First-principles data

| compound | space group | case | method | remark | result |
|---|---|---|---|---|---|
| vacancy-ordered double perovskite K2OsBr6 | - | uniaxial strain ε = -1% along [111] | r²SCAN | - | near-Fermi-level density of states (DOS, window half-width ≈ 0.2 eV) 0.577 states/eV per atom; spin polarisation in the vicinity of the Fermi level -100 %; largest single-site spin moment (m_max) 1.518 Bohr magnetons; strain energy 0.261 meV per atom; uniaxial stress σ (positive in tension) -0.263 GPa |
| Pd2AuSn | No. 123 | - | optB88-vdW | - | near-Fermi-level density of states (DOS, window half-width ≈ 0.2 eV) 0.599 states/eV per atom; mean Fermi velocity ⟨vF⟩ 4.470 10⁵ m/s; Voigt–Reuss–Hill shear modulus 23.56 GPa; polycrystalline Young's modulus (Hill) 66.87 GPa; elastic stiffness c11 177.4 GPa; elastic stiffness c12 96.53 GPa |
| L12-ordered AgCu3 | - | - | OFR2 | doubtful: the k-mesh, or the interpolation on it, may be too coarse | near-Fermi-level density of states (DOS, window half-width ≈ 0.2 eV) 0.335 states/eV per atom; mean Fermi velocity ⟨vF⟩ 8.860 10⁵ m/s |
| NbSn | P213 | - | optPBE-vdW | - | near-Fermi-level density of states (DOS, window half-width ≈ 0.2 eV) 0.536 states/eV per atom; ΔE (vs. I4/mmm phase) -36.96 meV per atom |
| MoCo3 | I4/mmm | - | r²SCAN | - | near-Fermi-level density of states (DOS, window half-width ≈ 0.2 eV) 0.692 states/eV per atom; mean Fermi velocity ⟨vF⟩ 3.354 10⁵ m/s; spin polarisation in the vicinity of the Fermi level -25.57 %; largest single-site spin moment (m_max) 1.423 Bohr magnetons |
| BaSrMg2Si2 | No. 99 | -3.6% axial strain along [100] at fixed cross-section | GGA-PBEsol | - | near-Fermi-level density of states (DOS, window half-width ≈ 0.2 eV) 0.102 states/eV per atom; strain energy 9.931 meV per atom; uniaxial stress σ (positive in tension) -3.421 GPa |
| In3Sb2As | No. 139 | +1.6% axial strain along [110] at fixed cross-section | MS-PBEl | - | near-Fermi-level density of states (DOS, window half-width ≈ 0.2 eV) 0.572 states/eV per atom |
| Nb2Mo2CN3 | No. 156 | uniaxial strain ε = +1.2% along [0001] | GGA-PBEsol | - | near-Fermi-level density of states (DOS, window half-width ≈ 0.2 eV) 0.375 states/eV per atom; strain energy 2.662 meV per atom; uniaxial stress σ (positive in tension) 7.309 GPa |
| Ti2NbVSi4 | No. 47 | - | GGA-PBEsol | - | near-Fermi-level density of states (DOS, window half-width ≈ 0.2 eV) 0.563 states/eV per atom |
| SnPbAs2 | No. 160 | - | BEEF-vdW | - | near-Fermi-level density of states (DOS, window half-width ≈ 0.2 eV) 0.537 states/eV per atom; mean Fermi velocity ⟨vF⟩ 6.459 10⁵ m/s |
| KPrS2 | R-3m | +0.8% biaxial strain in the (0001) plane | r²SCAN+SOC | - | near-Fermi-level density of states (DOS, window half-width ≈ 0.2 eV) 0.979 states/eV per atom; largest single-site spin moment (m_max) 1.903 Bohr magnetons; magnitude of the largest atomic orbital magnetic moment 0.531 Bohr magnetons |
| HfTi2CrC4 | No. 12 | - | SOGGA | - | near-Fermi-level density of states (DOS, window half-width ≈ 0.2 eV) 0.422 states/eV per atom; spin polarisation in the vicinity of the Fermi level 45.63 %; largest single-site spin moment (m_max) 1.460 Bohr magnetons |
| Ti2InN | R3m | - | vdW-DF2 | - | near-Fermi-level density of states (DOS, window half-width ≈ 0.2 eV) 0.611 states/eV per atom; mean Fermi velocity ⟨vF⟩ 2.474 10⁵ m/s |
| MnFe4Co2Pt | No. 139 | fixed MnFe4Co2Ni cell | GGA-PBEsol | - | near-Fermi-level density of states (DOS, window half-width ≈ 0.2 eV) 1.026 states/eV per atom; spin polarisation in the vicinity of the Fermi level -31.68 %; largest single-site spin moment (m_max) 2.553 Bohr magnetons; orbital part of the moment on the most strongly magnetic element 0.057 Bohr magnetons |
| MoRu2Al6 | No. 69 | - | GGA-PBEsol | - | near-Fermi-level density of states (DOS, window half-width ≈ 0.2 eV) 0.695 states/eV per atom |
| LaNiAl | No. 12 | strained +3.38% in shear between [010] and [100] | HISS+SOC | - | near-Fermi-level density of states (DOS, window half-width ≈ 0.2 eV) 0.357 states/eV per atom; strain energy 4.061 meV per atom; shearing stress (τ) 1.862 GPa |